{"formula": "methyl-functionalized amorphous SiO₂ (model of SiOCH) with 2.8 Si-CH₃/nm² and 1.4 OH/nm²", "case": "reaction RuCpEt(CO)2 → Ru(C5H5)Et(CO)* + CO (RuCpEt(CO)2 = dicarbonyl(cyclopentadienyl)(ethyl)ruthenium), cell footprint 1.45 nm², gas pressure set to 10 Pa", "xc": "transition-state theory on optB88-vdW//r2SCAN+rVV10", "remark": "r2SCAN+rVV10 missed its lab check on sticking probabilities; one patch of a glass that a learned potential made; the slab may have a lower form; with estimated vibrations", "log10 of the rate constant of the reaction from the adsorbed state in s⁻¹ (250 °C)": -6.7}
{"formula": "a-Si₃N₄ slab terminated by NH₂ (4.3 nm⁻²) and NH (4.3 nm⁻²)", "case": "reaction [C4H7O2]* + HfCp(NMe2)3 → NMe2* + [C4H7O2]Hf(C5H5)(NMe2)2 (HfCp(NMe2)3 = (cyclopentadienyl)tris(dimethylamido)hafnium) at a full inhibitor layer of butanoic acid (bound by nPrCOOH + NH2* → C4H7O2* + NH3; 4.3 per nm²), cell footprint 1.16 nm², gas pressure set to 10 Pa", "xc": "transition-state theory on ωB97M-V//r2SCAN+rVV10", "remark": "not checked against measurements; from a constrained structure, not a true saddle; its edge-sharing tetrahedra may be unusually reactive; one patch of a glass that a learned potential made; the slab has a lower form; with estimated vibrations", "log10 of the rate constant of the reaction from the adsorbed state in s⁻¹ (250 °C)": -51.1}